Simulation summary

the reaction MoO2(CH3)Br* + H* → MoO2Br* + CH4* on Mo(321) by r2SCAN+rVV10//rev-vdW-DF2 (remark: this method puts whole depositions too far uphill) => reaction energy (each species adsorbed separately) 0.31 eV
CCCCHO* → CCCCO* + H* on Ru(10-11) by optB88-vdW//rev-vdW-DF2 (remark: not checked against measurements) => reaction energy (each species adsorbed separately) 0.23 eV
α-cristobalite SiO2(101) with 4.9 single silanols per nm², reaction O-SiH(NMe2)2* + NH2 → O-Si(NMe2)2* + NH3 (hydrogen abstraction by a radical; following O-H* + SiH(NMe2)3 → O-SiH(NMe2)2* + HNMe2; the grafted Si is bonded to one O of the surface), 1.63 nm² cell by HSE06-D3(BJ)//r2SCAN+rVV10 with a CCSD(T) cluster correction (remark: not checked against measurements) => reaction energy (from the separated reactants to the separated products) -0.56 eV, reaction energy (from the separated reactants to the adsorbed products, before desorption) -1.11 eV, desorption energy of the gaseous product 0.55 eV
Ir(111) with 1.0 Br/nm² on the terrace, etch step *IrBr2 + *Br → IrBr3(g) (the Ir is an adatom, and takes Br from the terrace), surface unit cell of 1.02 nm² by r2SCAN+rVV10 (remark: not checked against measurements; the product is barely a minimum) => reaction energy (to the adsorbed products, before desorption) 0.33 eV